Formula & Symmetry & System & Method & Remark & Result \\
\hline
amorphous SiO$_{2}$ with 4.1 OH/nm² & - & band of the skeletal bend at CH bonded to two C and Ru (mixed with the bend of CH bonded to two C and Ru; skeletal bend at Ru bonded to five C and two O; one mode per cell) at the reacting site before the step O-H* + O-Ru(EtCp)* → (O)2Ru* + EtCpH (earlier: Ru(EtCp)(dmpd) binds at O-H and loses dmpd as Hdmpd; dmpd = 2,4-dimethylpentadienyl), 1.5 nm² cell & PBEsol & such values missed their lab check in r2SCAN+rVV10; one small patch, and a learned potential made the glass & harmonic wavenumber 799 cm^-1 \\
1 ML Ge/Si(001)-2×1, otherwise clean & - & band of the rock of SiH2 bonded to two Ge (one mode per cell) at the reacting site before the step SiH2* → SiH* + H* (bridging neighbouring atoms of two dimers in one row (Ge and Ge)), 2.4 nm² cell & PBEsol & - & harmonic wavenumber 371 cm^-1 \\
Ru(0001) with 0.25 ML of O in hcp hollows, (2×2) & - & band of the Hf-N stretch of N bonded to two C and Hf (mixed with the rock of CH3 bonded to N; the higher in wavenumber of 2 such; one mode per cell) at the reacting site after the step Hf(NMe2)4 → Hf(NMe2)3* + NMe2*, 1.0 nm² cell & PBEsol & such values missed their lab check in r2SCAN+rVV10; the product may have lower forms & harmonic wavenumber 521 cm^-1 \\
gallium arsenide & - & Zn atom occupying a Ga lattice site adjacent to a B atom occupying a Ga lattice site, charge -1, Cs symmetry, local vibrational mode: the highest of 3 & HSE06 at r2SCAN's lattice & - & harmonic wavenumber for a supercell of 64 lattice sites with single-k-point sampling 549 cm^-1 \\
monoclinic ZrO2 & P21/c & C on O's site next to Ga on Zr's site, charge +3, at a 3-fold site of O, C1 symmetry, local vibrational mode: the 2nd highest of 3 & HSE06 at r2SCAN's lattice & its lab check passed, but had no case like this & harmonic wavenumber 1469 cm^-1 \\
clean Ir(111) & - & band of the skeletal bend at N bonded to two C and two Ir (mixed with the antisymmetric Ir-N stretch of N bonded to two C and two Ir; skeletal bend at Ir bonded to 9 Ir and N; the lower in wavenumber of 2 such; one mode per cell) at the reacting site after the step SiMe3* → SiMe2* + Me* (earlier: SiMe3(NMe2) dissociates at its bond to NMe2), 1.0 nm² cell & PBEsol & such values missed their lab check in r2SCAN+rVV10; the product may have lower forms & harmonic wavenumber 423 cm^-1 \\
monoclinic HfO2 & P21/c & La on Hf's site next to Si on Hf's site, charge -1, C1 symmetry, local vibrational mode: the highest of 3, mainly a stretch of O-Si & PBEsol at r2SCAN's lattice & its lab check passed, but had no case like this; the structure may be metastable in r2SCAN & harmonic wavenumber 920 cm^-1 \\
clean Mo(110) & - & band of the C-H stretch of CH bonded to two C and Mo (the higher in wavenumber of 2 such; 2 modes per cell) at the reacting site after the step aniline → NHPh* + H* (aniline dissociates at a bond to H), 1.1 nm² cell & PBEsol & such values missed their lab check in r2SCAN+rVV10; the product may have lower forms & intensity-weighted harmonic frequency ΣI_iω_i/ΣI_i 3077 cm^-1 \\
NH$_{2}$/NH-terminated β-Si$_{3}$N$_{4}$(0001) (6.0 NH$_{2}$ nm⁻², 6.0 NH nm⁻²) & - & band of the antisymmetric Si-N stretch of NH bonded to two Si (one mode per cell) at the reacting site after the step N-H* + Hf(NMe2)4 → N-Hf(NMe2)3* + HNMe2, 1.5 nm² cell & rev-vdW-DF2 & such values missed their lab check in r2SCAN+rVV10; the product may have lower forms & harmonic wavenumber 907 cm^-1 \\
4H-SiC & P63mc & vanadium (V, which isn't a vacancy) on Si's site next to interstitial C, 4H polytype, charge +3, Cs symmetry, local vibrational mode: the highest of 4, an asymmetric C-C-C stretch & r²SCAN & - & harmonic wavenumber 1394 cm^-1; harmonic frequency with ¹³C substituted for ¹²C at the defect C atom 1358 cm^-1; ω$_{harm}$ (¹²C → ¹³C at one C 1.41 Å from defect C) 1383 cm^-1 \\
CaF2 & Fm-3m & interstitial H, charge -1, Oh symmetry, local vibrational mode: the only one, 3-fold degenerate & HSE06 at r2SCAN's lattice & - & harmonic wavenumber 969 cm^-1 \\
amorphous InGaZnO4 with 6.9 OH per nm² & - & band of the bend of OH bonded to Ga and In (one mode per cell) at the reacting site after the step O-H* + Si2Cl6 → O-Si(SiCl3)Cl2* + HCl (SiCl3 = trichlorosilyl), 1.2 nm² cell & PBEsol & such values missed their lab check in r2SCAN+rVV10; one small patch, and a learned potential made the glass; the product may have lower forms & harmonic wavenumber 961 cm^-1 \\
OH-terminated α-Al$_{2}$O$_{3}$(0001) with 15.3 bridging OH nm⁻² & - & band of the wag of CH2 bonded to two C (mixed with the bend of CH bonded to two C and Ru; C-C stretch of CH bonded to two C and Ru; one mode per cell) at the reacting site after the step O-H* + Ru(EtCp)2 → O-Ru(EtCp)* + EtCpH, 1.4 nm² cell & rev-vdW-DF2 & such values missed their lab check in r2SCAN+rVV10; the product may have lower forms & harmonic wavenumber 1296 cm^-1 \\
hexagonal lanthanum oxide & - & O-site vacancy adjacent to a Si atom occupying a La lattice site, charge +2, at a 6-fold site of O, C1 but nearly Cs symmetry, local vibrational mode: the 3rd highest of 4, mostly of atoms other than the defect's Si & PBEsol at r2SCAN's lattice & its lab check passed, but had no case like this & harmonic wavenumber 770 cm^-1 \\
wurtzite ZnO & P63mc & Ag on Zn's site next to interstitial Li, charge +1, Cs symmetry, local vibrational mode: the highest of 5 & PBEsol at r2SCAN's lattice & its lab check passed, but had no case like this & harmonic wavenumber 681 cm^-1 \\
c-boron nitride & - & H in an interstitial position adjacent to H in an interstitial position, charge 0, C3v symmetry, local vibrational mode: the 2nd highest of 3, mainly a stretch of B-H & r²SCAN & - & harmonic wavenumber 3271 cm^-1; harmonic wavenumber with deuterium substituted for both of the defect's hydrogen atoms 2396 cm^-1; harmonic wavenumber ω for ¹⁰B labeling of a single ¹¹B site located 1.09 Å from the defect H atom 3282 cm^-1 \\
H/Ge(100)-(2×1) at 1 ML coverage (one H on each dimerized Ge) & - & band of the antisymmetric Hf-N stretch of N bonded to two C and Hf (mixed with the N-C stretch of CH2 bonded to C and N; one mode per cell) at the reacting site after the step Ge-H* + Hf(NEtMe)4 → Ge-Hf(NEtMe)3* + HNEtMe, 1.3 nm² cell & PBEsol & the product may have lower forms & harmonic wavenumber 503 cm^-1 \\
CuAu-I ordered InGaAs2 & P-4m2 & Si on In's site next to a vacancy of In, In and Ga in alternate (001) planes (the real alloy is mostly random), charge -1, Cs symmetry, local vibrational mode: the 3rd highest of 3 & HSE06 at r2SCAN's lattice & - & harmonic wavenumber for a supercell of 64 lattice sites with single-k-point sampling 351 cm^-1 \\
2H-WSe2 & P63/mmc & P on Se's site, 2H polytype, at the measured lattice, charge 0, C3v symmetry, local vibrational mode: the 2nd highest of 2, mainly a stretch of W-P, degenerate & r²SCAN & - & harmonic wavenumber 355 cm^-1 \\
gallium nitride & - & N self-interstitial adjacent to a B atom occupying a Ga lattice site, charge 0, Cs symmetry, local vibrational mode: the 3rd highest of 10 & PBEsol at r2SCAN's lattice & - & harmonic wavenumber 786 cm^-1 \\
NH$_{2}$/H-terminated AlN(10$\bar{1}$0) (one NH$_{2}$ on each surface Al, one H on each surface N) & - & band of the symmetric N-H stretch of weakly hydrogen-bonded NH2 bonded to Hf (one mode per cell) at the reacting site before the step N-H* + N-Hf(NH2)3* → (N)2Hf(NH2)2* + NH3 (earlier: HfCl4 binds at N-H and loses Cl as HCl, then NH3 replaces the grafted group's Cl with NH2, releasing HCl (three times)), 0.9 nm² cell & PBEsol & another conformer than in r2SCAN+rVV10 & harmonic wavenumber 3328 cm^-1 \\
clean Al(111) & - & band of the skeletal bend at C bonded to Mo and O (mixed with the skeletal bend at Mo bonded to three Al and five C; the 3rd highest in wavenumber of 4 such; 2 modes per cell) at the reacting site after the step Mo(CO)6 → Mo(CO)5* + CO*, 1.1 nm² cell & r2SCAN+rVV10 & such values missed their lab check in r2SCAN+rVV10; the product may have lower forms & intensity-weighted harmonic frequency ΣI_iω_i/ΣI_i 375 cm^-1 \\
cubic Y2O3 & Ia-3 & Ge on Y's site next to interstitial H, charge +2, C1 symmetry, local vibrational mode: the highest of 3 found about its light atoms, mainly a stretch of O-H & HSE06 at r2SCAN's lattice & rough, as the stretch pulls hard on its neighbours & harmonic wavenumber 3392 cm^-1 \\
clean W(110) & - & band of the symmetric C-H stretch of CH2 bonded to C and S (one mode per cell) at the reacting site after the step EtSH → SEt* + H* (EtSH dissociates at a bond to H), 1.1 nm² cell & rev-vdW-DF2 & such values missed their lab check in r2SCAN+rVV10; the product may have lower forms & harmonic wavenumber 2958 cm^-1 \\